According to DFT (r2SCAN), F in an interstitial site of the (103) symmetric tilt grain boundary about [010] in C11b WSi2 (one solute atom per 1.00 nm²) (remark: not checked against measurements) has an E_seg at the most stable site, relative to a bulk WSi2 interstitial site (negative = bound) of -1.92 eV.